Calculated properties

Within PET-OMat-S (machine-learned potential), MgAuZn2 (I-4m2) is found to have a G_H of 19.35 GPa, a Young's modulus (Voigt–Reuss–Hill average) of 53.66 GPa, an elastic stiffness coefficient c11 of 93.95 GPa, an elastic stiffness coefficient c12 of 70.42 GPa, an elastic stiffness coefficient c13 of 71.28 GPa and an elastic stiffness coefficient c33 of 97.16 GPa.
Sc6Sn2O (Fm-3m) was studied in PET-OMAD-S (machine-learned potential), where its G_H equals 42.94 GPa, its Young's modulus (Voigt–Reuss–Hill average) equals 109.7 GPa, its elastic stiffness coefficient c11 equals 123.1 GPa, its elastic stiffness coefficient c12 equals 61.67 GPa, its elastic stiffness coefficient c44 equals 53.75 GPa and its ν_H equals 0.277.
K4Na2Li2Te3Se (Fmm2) was studied in PET-OMat-S (machine-learned potential), where its G_H equals 10.18 GPa, its Young's modulus (Voigt–Reuss–Hill average) equals 25.75 GPa, its Γ-point frequency of the computational cell's topmost phonon branch equals 270.8 cm-1, its energy of mixing ΔE_mix (reference states: K2NaLiTe2 and K2NaLiSe2, both in space group P-4m2) equals 6.869 meV/atom, its ν_H equals 0.264 and its v_L (polycrystal) equals 3.290 km s⁻¹.
Within PET-OMat-S (machine-learned potential), ScAlGe (P-62m) is found to have a G_H of 42.02 GPa, a Young's modulus (Voigt–Reuss–Hill average) of 107.8 GPa, an elastic stiffness coefficient c11 of 147.3 GPa, an elastic stiffness coefficient c12 of 66.63 GPa, an elastic stiffness coefficient c13 of 47.66 GPa and an elastic stiffness coefficient c33 of 130.4 GPa.
Within PET-OMat-S (machine-learned potential), SrMgMnPt2 (I-4m2) (remark: not the ground state) is found to have a G_H of 30.30 GPa, a Young's modulus (Voigt–Reuss–Hill average) of 80.56 GPa, an elastic stiffness coefficient c11 of 104.6 GPa, an elastic stiffness coefficient c12 of 57.62 GPa, an elastic stiffness coefficient c13 of 64.70 GPa and an elastic stiffness coefficient c33 of 133.2 GPa.
Within PBEsol, CaMgS2 (R-3m) is found to have a G_H of 43.97 GPa, a Young's modulus (Voigt–Reuss–Hill average) of 108.9 GPa, an elastic stiffness coefficient c11 of 125.1 GPa, an elastic stiffness coefficient c12 of 40.64 GPa and an elastic stiffness coefficient c13 of 42.06 GPa.
ordered Mg0.5Cd0.5O (Pmmn) was studied in PET-OMAD-S (machine-learned potential), where its G_H equals 68.69 GPa, its Young's modulus (Voigt–Reuss–Hill average) equals 177.5 GPa, its ν_H equals 0.292, its v_L (polycrystal) equals 6.130 km s⁻¹, its transverse elastic wave velocity in the polycrystal equals 3.322 km s⁻¹ and its Θ_D (elastic) equals 492.5 K.
ordered Ta0.25Nb0.75W0.5Mo0.5 (I4mm) was studied in MACE-MPA-0 (machine-learned potential), where its G_H equals 79.58 GPa, its Young's modulus (Voigt–Reuss–Hill average) equals 217.3 GPa, its Γ-point frequency of the computational cell's topmost phonon branch equals 245.4 cm-1, its energy of mixing ΔE_mix (reference states: Ta2WMo and Nb2WMo, both in space group P4/mmm) equals 1.390 meV/atom, its ν_H equals 0.366 and its v_L (polycrystal) equals 5.493 km s⁻¹.
Within PBEsol, SnHgSe2 (R3m) is found to have a G_H of 10.64 GPa, a Young's modulus (Voigt–Reuss–Hill average) of 30.10 GPa, an elastic stiffness coefficient c11 of 81.67 GPa, an elastic stiffness coefficient c12 of 40.30 GPa, an elastic stiffness coefficient c13 of 44.76 GPa and an elastic stiffness coefficient c33 of 112.0 GPa.
Within MACE-MPA-0 (machine-learned potential), ScZn2SbS6 (R3) is found to have a G_H of 17.37 GPa, a Young's modulus (Voigt–Reuss–Hill average) of 48.33 GPa, an elastic stiffness coefficient c11 of 105.8 GPa, an elastic stiffness coefficient c12 of 67.52 GPa, an elastic stiffness coefficient c13 of 53.31 GPa and an elastic stiffness coefficient c33 of 108.0 GPa.
Within MACE-MPA-0+D3(BJ) (machine-learned potential), Sc2ZnHfO6 (R3) is found to have a G_H of 61.97 GPa, a Young's modulus (Voigt–Reuss–Hill average) of 164.6 GPa, an elastic stiffness coefficient c11 of 273.4 GPa, an elastic stiffness coefficient c12 of 140.9 GPa, an elastic stiffness coefficient c13 of 102.8 GPa and an elastic stiffness coefficient c33 of 214.6 GPa.
Within PET-OMAD-S+D3(BJ) (machine-learned potential), RbNa2SbSeS3 (Cm) is found to have a G_H of 12.93 GPa, a Young's modulus (Voigt–Reuss–Hill average) of 32.33 GPa, a ν_H of 0.250, a v_L (polycrystal) of 3.293 km s⁻¹, a transverse elastic wave velocity in the polycrystal of 1.900 km s⁻¹ and a Θ_D (elastic) of 215.3 K.
Within PET-MAD-S 1.6 (machine-learned potential), MgZn2CdTe4 (Pm) is found to have a G_H of 17.65 GPa, a Young's modulus (Voigt–Reuss–Hill average) of 46.36 GPa, a ν_H of 0.313, a v_L (polycrystal) of 3.547 km s⁻¹, a transverse elastic wave velocity in the polycrystal of 1.851 km s⁻¹ and a Θ_D (elastic) of 195.6 K.
Within PET-MAD-S 1.6 (machine-learned potential), CaRhN (P4/mmm) is found to have a G_H of 40.97 GPa, a Young's modulus (Voigt–Reuss–Hill average) of 108.9 GPa, an elastic stiffness coefficient c11 of 84.26 GPa, an elastic stiffness coefficient c12 of 73.44 GPa, an elastic stiffness coefficient c13 of 68.40 GPa and an elastic stiffness coefficient c33 of 617.6 GPa.
Within PET-MAD-S 1.6 (machine-learned potential), KBrCl2 (R-3m) is found to have a G_H of 3.59 GPa, a Young's modulus (Voigt–Reuss–Hill average) of 9.97 GPa, an elastic stiffness coefficient c11 of 19.43 GPa, an elastic stiffness coefficient c12 of 14.75 GPa, an elastic stiffness coefficient c13 of 7.73 GPa and an elastic stiffness coefficient c33 of 32.86 GPa.
CuHg2GaTe2SeS (P1) was studied in PET-OMat-S (machine-learned potential), where its G_H equals 17.79 GPa, its Young's modulus (Voigt–Reuss–Hill average) equals 47.12 GPa, its Γ-point frequency of the computational cell's topmost phonon branch equals 274.8 cm-1, its energy of mixing ΔE_mix (reference states: CuHg2GaTe3S and CuHg2GaSe3S, both in space group Cm) equals 1.280 meV/atom, its ν_H equals 0.325 and its v_L (polycrystal) equals 3.217 km s⁻¹.
Mg2CdZn3Te6 (P3m1) was studied in MACE-MPA-0+D3(BJ) (machine-learned potential), where its G_H equals 15.18 GPa, its Young's modulus (Voigt–Reuss–Hill average) equals 41.02 GPa, its elastic stiffness coefficient c11 equals 67.88 GPa, its elastic stiffness coefficient c12 equals 38.74 GPa, its elastic stiffness coefficient c13 equals 29.23 GPa and its elastic stiffness coefficient c33 equals 83.18 GPa.
Ti3Pt2Ga (P4/mmm) was studied in PET-OMAD-S (machine-learned potential), where its G_H equals 75.27 GPa, its Young's modulus (Voigt–Reuss–Hill average) equals 194.3 GPa, its elastic stiffness coefficient c11 equals 250.3 GPa, its elastic stiffness coefficient c12 equals 96.40 GPa, its elastic stiffness coefficient c13 equals 117.2 GPa and its elastic stiffness coefficient c33 equals 230.4 GPa.
ordered HgS0.75Te0.25 (Cm) was studied in Stillinger-Weber (force field), where its G_H equals 20.25 GPa, its Young's modulus (Voigt–Reuss–Hill average) equals 54.63 GPa, its ν_H equals 0.349, its v_L (polycrystal) equals 3.326 km s⁻¹, its transverse elastic wave velocity in the polycrystal equals 1.602 km s⁻¹ and its Θ_D (elastic) equals 178.7 K.
Within PET-OMAD-S (machine-learned potential), LaPdP (P-6m2) is found to have a G_H of 44.09 GPa, a Young's modulus (Voigt–Reuss–Hill average) of 116.3 GPa, an elastic stiffness coefficient c11 of 192.9 GPa, an elastic stiffness coefficient c12 of 92.51 GPa, an elastic stiffness coefficient c13 of 72.39 GPa and an elastic stiffness coefficient c33 of 129.6 GPa.
Within MACE-MPA-0+D3(BJ) (machine-learned potential), ordered CuInSe0.5S0.5Te (C2) is found to have a G_H of 17.10 GPa, a Young's modulus (Voigt–Reuss–Hill average) of 46.44 GPa, a ν_H of 0.358, a v_L (polycrystal) of 3.671 km s⁻¹, a transverse elastic wave velocity in the polycrystal of 1.728 km s⁻¹ and a Θ_D (elastic) of 194.9 K.
Within PBEsol, Cd2Ge2PSbAs2 (C2) is found to have a G_H of 27.49 GPa, a Young's modulus (Voigt–Reuss–Hill average) of 71.45 GPa, a Γ-point frequency of the computational cell's topmost phonon branch of 346.5 cm-1, a ν_H of 0.299, a v_L (polycrystal) of 4.195 km s⁻¹ and a transverse elastic wave velocity in the polycrystal of 2.244 km s⁻¹.
Ta2WMo2C5 (P3m1) was studied in PBEsol, where its G_H equals 212.4 GPa, its Young's modulus (Voigt–Reuss–Hill average) equals 530.5 GPa, its elastic stiffness coefficient c11 equals 603.5 GPa, its elastic stiffness coefficient c12 equals 226.8 GPa, its elastic stiffness coefficient c13 equals 165.3 GPa and its elastic stiffness coefficient c33 equals 865.8 GPa.
Within PET-OMAD-S (machine-learned potential), MgScPtRh (F-43m) is found to have a G_H of 36.11 GPa, a Young's modulus (Voigt–Reuss–Hill average) of 99.59 GPa, an elastic stiffness coefficient c11 of 152.4 GPa, an elastic stiffness coefficient c12 of 129.9 GPa, an elastic stiffness coefficient c44 of 74.71 GPa and a ν_H of 0.379.
Within PET-MAD-S 1.6 (machine-learned potential), ordered InP0.125As0.375Sb0.5 (R3m) is found to have a G_H of 22.94 GPa, a Young's modulus (Voigt–Reuss–Hill average) of 59.58 GPa, an elastic stiffness coefficient c11 of 83.59 GPa, an elastic stiffness coefficient c12 of 33.42 GPa, an elastic stiffness coefficient c13 of 29.21 GPa and an elastic stiffness coefficient c33 of 92.61 GPa.
Within PET-OMAD-S (machine-learned potential), In2GaBSb2P2 (Pmm2) is found to have a G_H of 25.81 GPa, a Young's modulus (Voigt–Reuss–Hill average) of 68.27 GPa, a Γ-point frequency of the computational cell's topmost phonon branch of 544.0 cm-1, an energy of mixing ΔE_mix (reference states: In2GaBSb4 and In2GaBP4, both in space group Pmm2) of 61.34 meV/atom, a ν_H of 0.323 and a Vickers hardness (empirical model) of 3.897 GPa.
CsCd4P3 (P4/mmm) was studied in PET-OMat-S (machine-learned potential), where its G_H equals 14.48 GPa, its Young's modulus (Voigt–Reuss–Hill average) equals 36.83 GPa, its elastic stiffness coefficient c11 equals 69.39 GPa, its elastic stiffness coefficient c12 equals 13.94 GPa, its elastic stiffness coefficient c13 equals 10.96 GPa and its elastic stiffness coefficient c33 equals 40.08 GPa.
Within PET-OMat-S (machine-learned potential), AlB2PAs2 (Imm2) is found to have a G_H of 79.71 GPa, a Young's modulus (Voigt–Reuss–Hill average) of 192.0 GPa, a ν_H of 0.204, a Vickers hardness (empirical model) of 12.04 GPa, a v_L (polycrystal) of 7.364 km s⁻¹ and a transverse elastic wave velocity in the polycrystal of 4.490 km s⁻¹.
Within PET-OMAD-S (machine-learned potential), Y3GeTe2 (P-3m1) is found to have a G_H of 34.73 GPa, a Young's modulus (Voigt–Reuss–Hill average) of 88.26 GPa, an elastic stiffness coefficient c11 of 109.4 GPa, an elastic stiffness coefficient c12 of 31.58 GPa, an elastic stiffness coefficient c13 of 51.46 GPa and an elastic stiffness coefficient c33 of 89.35 GPa.
Within MACE-MPA-0 (machine-learned potential), Ni3GaSi2 (P6/mmm) is found to have a G_H of 90.28 GPa, a Young's modulus (Voigt–Reuss–Hill average) of 228.2 GPa, an elastic stiffness coefficient c11 of 270.8 GPa, an elastic stiffness coefficient c12 of 89.70 GPa, an elastic stiffness coefficient c13 of 85.83 GPa and an elastic stiffness coefficient c33 of 404.4 GPa.
Na3Ba2CaP2As (Amm2) was studied in PET-MAD-S 1.6 (machine-learned potential), where its G_H equals 26.21 GPa, its Young's modulus (Voigt–Reuss–Hill average) equals 63.57 GPa, its ν_H equals 0.213, its v_L (polycrystal) equals 4.490 km s⁻¹, its transverse elastic wave velocity in the polycrystal equals 2.712 km s⁻¹ and its Θ_D (elastic) equals 297.7 K.
Mg4Ag3PtSb4 (P-43m) was studied in PET-OMAD-S (machine-learned potential), where its G_H equals 20.68 GPa, its Young's modulus (Voigt–Reuss–Hill average) equals 56.30 GPa, its Γ-point frequency of the computational cell's topmost phonon branch equals 230.6 cm-1, its energy of mixing ΔE_mix (reference states: MgPtSb and MgAgSb, both in space group F-43m) equals 1.347 meV/atom, its ν_H equals 0.361 and its v_L (polycrystal) equals 3.708 km s⁻¹.